First-principles data

Calculations on N on Ge's site at the intrinsic stacking fault on (111) in cubic germanium (Fd-3m) (charge state 0, carrier included as in heavily doped material, relative to the bulk site) with PBEsol on rescaled r2SCAN geometries (VASP) (remark: not checked against measurements) yield a site energy ΔE in a hexagonal (ABA) stacking environment, 0.4 Å from the central plane of the planar defect of -0.055 eV and a site energy ΔE in a hexagonal (ABA) stacking environment, 2.9 Å from the central plane of the planar defect of 0.009 eV.
Calculations on a C atom (in C2H6N; bonded to 3 H and N; one of 2 alike) of the adsorbed product of the step SiMe3(NMe2) → SiMe3* + NMe2* on clean β-Si3N4(0001) slab (0.67 nm⁻² coverage) with r2SCAN+rVV10 (remark: the surface is metastable, as it has a lower form; the product may have lower forms) yield a shortest C–H bond of 1.09 Å, a maximum bond distance r_max(C–H) of 1.10 Å, a bond distance R(C–N) of 1.45 Å and a vertical distance above the highest heavy atom of the adsorbate-free surface of 2.2 Å.